Computed values

Formula & Space group & Method & Real part of the dielectric constant at a wavelength of 633 nm & Optical dielectric constant (imaginary part, 633 nm) \\
\hline
U2RuGa8 & P4/mmm & r2SCAN meta-GGA & 1.9 & 23 \\
Au$_{3}$Ge$_{4}$La$_{2}$Rh & P$\bar{4}$m2, No. 115 & r2SCAN meta-GGA & -0.78 & 17 \\
Ag$_{4}$Cu & P4/nmm, No. 129 & r2SCAN meta-GGA & -16 & 2.2 \\
AuSrZn & Pnma, No. 62 & r2SCAN meta-GGA & -2.0 & 14 \\
Sc2Pt2Bi & P4/mbm & r2SCAN meta-GGA & -6.5 & 20 \\
Sc2Pd4InSn & R-3m & r2SCAN meta-GGA & -4.8 & 7.7 \\
FLa$_{5}$N$_{4}$ & Immm, No. 71 & r2SCAN meta-GGA & 2.1 & 0.90 \\
AuLa$_{2}$Pd$_{3}$Zn$_{4}$ & P$\bar{4}$m2, No. 115 & r2SCAN meta-GGA & -5.5 & 14 \\
As$_{2}$CoPd$_{2}$Rh & P$\bar{4}$m2, No. 115 & r2SCAN meta-GGA & 2.1 & 21 \\
PdPt$_{3}$Si$_{2}$ & Pmc2$_{1}$, No. 26 & r2SCAN meta-GGA & 1.3 & 26 \\
NaCdIn2 & Cmcm & r2SCAN meta-GGA & -10 & 27 \\
La$_{4}$NiTe$_{3}$ & Cmmm, No. 65 & r²SCAN+rVV10 & 3.9 & 7.6 \\
C$_{2}$Sc$_{3}$Sn$_{2}$Zr & P3m1, No. 156 & r2SCAN meta-GGA & 0.39 & 20 \\
Cu$_{4}$Ga$_{7}$La$_{3}$ & C2/m, No. 12 & r2SCAN meta-GGA & -4.6 & 24 \\
GaLaPtY & Amm2, No. 38 & r2SCAN meta-GGA & -3.4 & 15 \\
As$_{4}$Pd$_{6}$Sr & P$\bar{6}$m2, No. 187 & r2SCAN meta-GGA & -5.0 & 12 \\
La$_{2}$Rh$_{4}$Sn$_{3}$Zn & P$\bar{4}$m2, No. 115 & r2SCAN meta-GGA & -0.36 & 18 \\
La2Pd3Ge3 & Pmmn & r2SCAN meta-GGA & 0.23 & 10 \\
Ir$_{4}$Sb$_{3}$Sr$_{2}$Zn & P$\bar{4}$m2, No. 115 & r2SCAN meta-GGA & -0.92 & 18 \\
AgAuSrZn$_{2}$ & Imm2, No. 44 & r2SCAN meta-GGA & -17 & 11 \\
MoPtRh & Imm2, No. 44 & r2SCAN meta-GGA & 2.5 & 47 \\
La4InAl3 & R-3m & r2SCAN meta-GGA & -3.8 & 20 \\
Y2Rh5AgB2 & P4/mbm & r2SCAN meta-GGA & -4.4 & 21 \\
Al$_{4}$IrRh$_{3}$ & Pmmm, No. 47 & r2SCAN meta-GGA & 1.4 & 14 \\